Q: What does MACE-MPA-0 (machine-learned potential) give for Zn2MnNbO6 (space group P1)?
A: The bulk modulus is 127 GPa.

Task: estimate the MACE-MPA-0 (machine-learned potential) result for Sr3Au2Pb4 (space group C2/m).
Answer: bulk modulus 31 GPa

Q: What does PET-OMat-S (machine-learned potential) give for the Ta-Nb-W-Mo compound TaNb2WMo4 (space group No. 10)?
A: The bulk modulus is 229 GPa.

Q: What does DFT (PBEsol) give for tin mercury sulfide (SnHgS2) (space group No. 164)?
A: The bulk modulus is 24 GPa.

Task: estimate the DFT (PBEsol) result for the Y-Pt-Al compound Y2Pt3Al (space group No. 194).
Answer: bulk modulus 157 GPa

Task: estimate the MACE-MPA-0 (machine-learned potential) result for the Mn-Pd-Ga compound MnPd2Ga (space group No. 139).
Answer: bulk modulus 143 GPa

Q: What does r2SCAN meta-GGA give for the Mn-Fe-Ni-Ga compound MnFe2Ni4Ga (space group No. 38)?
A: The bulk modulus is 168 GPa.

Task: estimate the PET-OMat-S+D3(BJ) (machine-learned potential) result for ordered GeS1.5Se0.5 (space group No. 8).
Answer: bulk modulus 16 GPa

Q: What does DFT (PBEsol) give for Ga3PAs2 (space group C2/m)?
A: The bulk modulus is 87 GPa.

Q: What does PET-MAD-S 1.6 (machine-learned potential) give for silver cadmium aluminum sulfide (AgCd2AlS4) (space group No. 121)?
A: The bulk modulus is 62 GPa.

Task: estimate the DFT (PBEsol) result for the Ta-W-Mn compound Ta2WMn (space group No. 51).
Answer: bulk modulus 257 GPa

Task: estimate the PET-OMAD-S (machine-learned potential) result for Y6As2P3Bi (space group No. 5).
Answer: bulk modulus 80 GPa

Q: What does DFT (PBEsol) give for Zn2ZrTi2SnO10 (space group No. 8)?
A: The bulk modulus is 165 GPa.

Q: What does DFT (PBEsol) give for ordered OsSi0.5Ge0.5 (space group No. 4)?
A: The bulk modulus is 219 GPa.

Task: estimate the DFT (PBEsol) result for ordered GaP0.4As0.2Sb0.4 (space group No. 44).
Answer: bulk modulus 66 GPa

Task: estimate the HISS result for tungsten ruthenium silicide (WRu3Si2) (space group No. 123).
Answer: bulk modulus 336 GPa